First-principles data

| Crystal | Space group | System | Theory | Remark | Result | experiment |
|---|---|---|---|---|---|---|
| SnHf2S3Se3 | - | ultrathin sheet, -3% in-plane biaxial strain | r2SCAN | - | IP 6.0 eV | - |
| TaTiO4 | I-4m2 | - | PW91 | - | calculated bandgap 0.0 eV | - |
| beta-aluminum fluoride | - | - | PET-MAD-S 1.6 (machine-learned potential) | - | formation energy from the elements -3.9 eV/atom | AlF3 (R-3c): formation enthalpy = -1504 kJ/mol (298 K) |
| Al3PAsSb | P3m1 | P = 8 GPa | r2SCAN | - | reciprocal of the direction-averaged inverse hole effective mass 0.271 m₀ | - |
| Co4NbTa | F-43m | - | PBEsol | doubtful | net spin moment 0.1 Bohr magnetons per atom | - |
| Cd2Pt2MnCr | R3m | - | PET-OMat-S (machine-learned potential) | not the ground state | wavenumber of the lowest-lying optical phonon at the Brillouin zone centre (negative if imaginary) 41.51 cm^-1 | - |
| AlVO2Se2 | P-6m2 | - | PBE+D3(BJ) | - | maximum local spin moment 0.389 μ_B | - |
| NbTaTe8 | P422 | - | PBE | - | VRH shear modulus G 20.50 GPa; E_VRH 51.02 GPa; C11 73.14 GPa; C12 15.81 GPa; C13 8.90 GPa; C33 86.09 GPa | - |